Computed values

crystal  symmetry  case  measured  functional  remark  ΔH_f [eV/atom]
InGaAl8As8Sb2  Pm  -  -  MACE-MPA-0+D3(BJ) (machine-learned potential)  -  -0.30
hexagonal Nb2CuAl3  No. 194  -  -  r²SCAN  -  -0.49
monoclinic Pt4S6TeSe  No. 8  -  -  rev-vdW-DF2  -  -0.43
Ce3Rh2  R-3  -  -  r²SCAN  doubtful: it includes the strain energy of another functional's geometry  -0.56
monoclinic BaIn2O4  No. 11  -  -  PBEsol  -  -2.02
rhombohedral Al3GaSbAs3  No. 160  -  -  LDA  -  -0.33
tetragonal RuAl8  No. 139  -  -  r2SCAN+SOC  -  -0.18
trigonal NaCu4Se3S  No. 156  -  -  PBEsol  -  -0.30
rhombohedral AgInSe2 (silver indium selenide)  No. 166  -  AgInSe2 (I-42d): formation enthalpy -241.8 kJ/mol  HSE06  doubtful: it includes the strain energy of another functional's geometry  -0.44
orthorhombic V2Fe5Pt  No. 21  -  -  r²SCAN  doubtful: it includes the strain energy of another functional's geometry  -0.05
orthorhombic ZrSnS4  No. 74  -  -  PBEsol  -  -0.93
trigonal Zn4SeTe3  No. 156  -  -  r²SCAN  -  -0.61
monoclinic Sc4Se4TeS  No. 12  -  -  rev-vdW-DF2  -  -1.63
tetragonal La2SnO  No. 129  -  -  r2SCAN+D3(BJ)  -  -2.11
ScPdCu3Ni  R3m  -  -  HSE06  doubtful: it includes the strain energy of another functional's geometry  -0.37
BaMg2FeH8  P-3m1  -  -  PBEsol  -  -0.45
CaOBr  C2/m  sheet, 1 layer  -  MACE-MPA-0+D3(BJ) (machine-learned potential)  -  -2.30
trigonal Au2Ag7  No. 162  -  -  r²SCAN  -  -0.04
monoclinic Zn3Cd5S8  No. 8  -  -  BLYP  doubtful: it includes the strain energy of another functional's geometry  -0.75
trigonal CsHgTlCl6  No. 149  -  -  r²SCAN  -  -1.19
Bi2O3  P31c  -  Bi2O3 (monoclinic, P21/c): formation enthalpy -574 kJ/mol (298 K)  r²SCAN  doubtful: it includes the strain energy of another functional's geometry  -1.28
rhombohedral Rb3Ag3As2  No. 166  -  -  r²SCAN  -  -0.44
tetragonal Zr3PdHg4  No. 139  -  -  PBEsol  -  -0.23
Hf3TiS4Se4  Pm  -  -  rev-vdW-DF2  doubtful: it includes the strain energy of another functional's geometry  -1.46
orthorhombic Cu8Au  No. 71  -  -  PBEsol  -  0.01
tetragonal NiPdCu4Zn6  No. 139  -  -  r²SCAN  -  -0.19
tetragonal HfTi2Ga2  No. 127  -  -  WC  doubtful: it includes the strain energy of another functional's geometry  -0.45
orthorhombic Cr2NiB2  No. 71  -  -  PBEsol  -  -0.44
Ir2PdSn4  R-3m  -  -  MS-PBEl  doubtful: it includes the strain energy of another functional's geometry  -0.34
monoclinic MnRuBi4  No. 10  -  -  PBEsol  -  0.18
orthorhombic Hf3Zr5O4  No. 44  -  -  PBEsol  -  -1.83
triclinic Hg2Zn3CdS2Se4  No. 1  -  -  LDA  doubtful: it includes the strain energy of another functional's geometry  -0.51